{"formula": "Cmcm BaPd(010) on Pm-3n V3Sn(100)", "xc": "r2SCAN+rVV10", "ideal work of separation [J/m^2]": 1.48, "minimum atom–atom distance between film and substrate [Å]": 2.56, "CPD [eV]": -2.39}
{"formula": "Im-3m chromium (110)/P63/mmc tungsten diselenide (0001) junction", "xc": "r2SCAN+rVV10", "minimum atom–atom distance between film and substrate [Å]": 2.47, "dipole-induced potential shift at the interface [eV]": 0.66}
{"formula": "tungsten sulfoselenide/MoTeS vdW heterojunction", "xc": "r2SCAN+rVV10", "Eb [meV Å⁻²]": 17.68, "interlayer distance [Å]": 3.381, "interface dipole (ID) [eV]": -0.051}
{"formula": "zinc telluride/ZnxCd1−xTe (x = 0.8125) interface, pseudomorphic on ZnTe(001)", "xc": "HSE06+SOC", "conduction-band edge of Zn0.8125Cd0.1875Te above that of ZnTe [eV]": -0.155, "valence-band edge of ZnTe above that of Zn0.8125Cd0.1875Te [eV]": -0.040, "calculated energy gap of ZnTe [eV]": 1.989, "calculated energy gap of Zn0.8125Cd0.1875Te [eV]": 1.794}
{"formula": "Fm-3m lead selenide (100)/P63/mmc molybdenum ditelluride (0001) junction", "xc": "r2SCAN+rVV10", "ideal work of separation [J/m^2]": 0.41, "minimum atom–atom distance between film and substrate [Å]": 3.75, "dipole-induced potential shift at the interface [eV]": -0.08}
{"formula": "crystalline Ta3Ru on amorphous Al2O3", "xc": "r²SCAN", "remark": "a learned potential made the glass; this method failed its lab check", "effective work function of the metal on the dielectric [eV]": 3.829}
{"formula": "substitutional Ga on the Si site at the ZrSi2(010)/Si(001) interface", "case": "areal density 0.42 × 10¹⁴ cm⁻²", "xc": "r²SCAN", "remark": "the contact is strongly strained; the reference site may not be converged; an idealized interface; this method failed its lab check", "impurity energy at the interface relative to the Si interior [eV]": -0.69, "segregation energy E_seg from the ZrSi2 interior [eV]": 0.13}
{"formula": "Fm-3m TaN(100) on Pm-3n Mo3Ga(100)", "xc": "r2SCAN+rVV10", "ideal work of separation [J/m^2]": 3.30, "minimum atom–atom distance between film and substrate [Å]": 2.17, "CPD [eV]": -0.78}
{"formula": "hafnium disulfide/In2Se3-up vdW heterojunction", "xc": "r2SCAN+rVV10", "Eb [meV Å⁻²]": 13.42, "interlayer distance [Å]": 3.358, "interface dipole (ID) [eV]": 0.028}
{"formula": "ZnS0.0625Se0.9375/AlAs on GaAs(110)", "xc": "HSE06+SOC", "valence-band edge of ZnS0.0625Se0.9375 above that of AlAs [eV]": -0.539, "calculated energy gap of ZnS0.0625Se0.9375 [eV]": 2.326, "calculated energy gap of AlAs [eV]": 1.969}
{"formula": "tungsten (110) on tungsten trioxide (001)", "xc": "r2SCAN+rVV10", "remark": "this method failed its lab check", "ideal work of separation [J/m^2]": 1.86, "effective work of adhesion min(W_sep, 2γ_metal) [J/m^2]": 1.86, "contact angle θ [°]": 122}
{"formula": "Hf2Ga on BeTe(001)", "xc": "r2SCAN with HSE06 band edges", "remark": "this method failed its lab check", "n-type barrier height [eV]": 1.71, "p-type barrier height [eV]": 0.69}
{"formula": "P63/mmc boron nitride (0001)/P-3m1 BaMg2Bi2 (0001) junction", "xc": "r2SCAN+rVV10", "ideal work of separation [J/m^2]": 0.33, "minimum atom–atom distance between film and substrate [Å]": 2.89, "dipole-induced potential shift at the interface [eV]": -0.96}
{"formula": "P21/c Co2Al9 (001)/Pnnm nickel diantimonide (101) junction", "xc": "r2SCAN+rVV10", "ideal work of separation [J/m^2]": 2.04, "minimum atom–atom distance between film and substrate [Å]": 2.41, "CPD [eV]": -0.26}
{"formula": "BaxSr1−xHfO3 (x = 0.5)/BaSnxTi1−xO3 (x = 0.25) interface, pseudomorphic on Ba0.5Sr0.5HfO3(001)", "xc": "a dielectric-dependent hybrid+SOC", "remark": "this method failed a lab check: barrier for electrons", "conduction-band edge of BaSn0.25Ti0.75O3 above that of Ba0.5Sr0.5HfO3 [eV]": -2.007}
{"formula": "germanium (001)/nitinol interface", "xc": "r2SCAN with HSE06 band edges", "remark": "this method failed its lab check", "n-type barrier height [eV]": 0.36, "p-type barrier height [eV]": 0.29}